First-principles data

* NbW (Cmmm), (010) surface, 9.0 Å film: PBEsol mean NN distance 2.715 Å, vertical distance between the film's topmost and bottommost nuclei 6.832 Å, minimum interatomic distance 2.654 Å
* TlGaSeTe (R3m), sheet, 1 layer: PBE+D3(BJ) mean NN distance 2.670 Å, vertical distance between the top and bottom atoms 5.264 Å, cell length a 4.096 Å
* Ag2CuSn (P21/m), (010) surface, 6.8 Å film: PBEsol mean NN distance 2.730 Å, vertical distance between the film's topmost and bottommost nuclei 4.973 Å, minimum interatomic distance 2.646 Å
* chalcopyrite cadmium tin phosphide(110) surface (No. 122), 6.3 Å thick layer: r2SCAN mean NN distance 2.491 Å, vertical distance between the film's topmost and bottommost nuclei 4.852 Å, minimum interatomic distance 2.410 Å
* La2O2Te (I4/mmm), (101) surface, 7.9 Å film: PBE mean NN distance 2.501 Å, vertical distance between the film's topmost and bottommost nuclei 6.099 Å, minimum interatomic distance 2.239 Å
* orthorhombic Co2NiSi6(100) surface (No. 71), 5.7 Å thick layer: PBEsol mean NN distance 2.286 Å, vertical distance between the film's topmost and bottommost nuclei 3.762 Å, minimum interatomic distance 2.274 Å
* trigonal tellurium(0001) surface, 21.8 Å thick layer: PBEsol mean NN distance 2.876 Å, vertical distance between the film's topmost and bottommost nuclei 18.99 Å, minimum interatomic distance 2.789 Å
* monoclinic Sn2Ge2C(010) surface (No. 8), 3.9 Å thick layer: PBE mean NN distance 2.249 Å, vertical distance between the film's topmost and bottommost nuclei 4.158 Å, minimum interatomic distance 1.918 Å
* trigonal TaNbN(11-20) surface (No. 156), 4.6 Å thick layer: PBEsol mean NN distance 2.054 Å, vertical distance between the film's topmost and bottommost nuclei 2.987 Å, minimum interatomic distance 1.998 Å
* tetragonal Sc3InAlN5(110) surface (No. 107), 4.4 Å thick layer: PBEsol mean NN distance 2.083 Å, vertical distance between the film's topmost and bottommost nuclei 2.350 Å, minimum interatomic distance 1.944 Å
* orthorhombic V3GeN(110) surface (No. 63), 8.6 Å thick layer: r2SCAN mean NN distance 2.031 Å, vertical distance between the film's topmost and bottommost nuclei 7.725 Å, minimum interatomic distance 1.844 Å
* orthorhombic PZT 50/50(010) surface (No. 38), 4.0 Å thick layer: PBEsol mean NN distance 1.979 Å, vertical distance between the film's topmost and bottommost nuclei 3.617 Å, minimum interatomic distance 1.772 Å
* trigonal MgZn3O4(11-20) surface (No. 156), 4.9 Å thick layer: PBEsol mean NN distance 1.899 Å, vertical distance between the film's topmost and bottommost nuclei 3.291 Å, minimum interatomic distance 1.854 Å
* rhombohedral Mo2P2O(0001) surface (No. 166), 6.2 Å thick layer: LDA mean NN distance 2.034 Å, vertical distance between the film's topmost and bottommost nuclei 4.637 Å, minimum interatomic distance 1.808 Å
* tetragonal RuCoAl2(110) surface (No. 123), 8.2 Å thick layer: PBEsol mean NN distance 2.470 Å, vertical distance between the film's topmost and bottommost nuclei 6.273 Å, minimum interatomic distance 2.402 Å
* NaNbO3 (R3c), (11-20) surface, 5.4 Å film: LDA mean NN distance 1.952 Å, vertical distance between the film's topmost and bottommost nuclei 4.120 Å, minimum interatomic distance 1.776 Å
* cubic gold(001) surface (No. 229), 11.6 Å thick layer: PBE mean NN distance 2.846 Å, vertical distance between the film's topmost and bottommost nuclei 9.820 Å, minimum interatomic distance 2.826 Å
* monoclinic MnFe2Ni3(001) surface (No. 10), 6.1 Å thick layer: PBEsol mean NN distance 2.439 Å, vertical distance between the film's topmost and bottommost nuclei 4.141 Å, minimum interatomic distance 2.416 Å
* 1T-Nb2CS2, isolated sheet, 1-layer-thick film: PBE+D3(BJ) mean NN distance 2.329 Å, vertical distance between the top and bottom atoms 5.666 Å, cell length a 3.246 Å
* orthorhombic PtNiSi2(100) surface (No. 31), 3.5 Å thick layer: PBEsol mean NN distance 2.241 Å, vertical distance between the film's topmost and bottommost nuclei 1.802 Å, minimum interatomic distance 2.196 Å
* α-ZrSi (Pnma), (001) surface, 5.3 Å film: PBEsol mean NN distance 2.553 Å, vertical distance between the film's topmost and bottommost nuclei 4.170 Å, minimum interatomic distance 2.406 Å
* indium(III) arsenide, (110) surface slab, approx. thickness 9 Å, N instead of the outermost As: PBEsol mean NN distance 2.288 Å, vertical distance between the top and bottom atoms 5.258 Å, substituent–host nearest-neighbor distance in the film 2.118 Å
* tetragonal EuPd2Si2(100) surface (No. 139), 4.2 Å thick layer: PBEsol mean NN distance 2.500 Å, vertical distance between the film's topmost and bottommost nuclei 2.264 Å, minimum interatomic distance 2.383 Å
* tantalum hemicarbide, (10-10) surface slab, approx. thickness 8 Å, Ti instead of the outermost Ta: PBEsol mean NN distance 2.117 Å, vertical distance between the top and bottom atoms 6.639 Å, substituent–host nearest-neighbor distance in the film 2.051 Å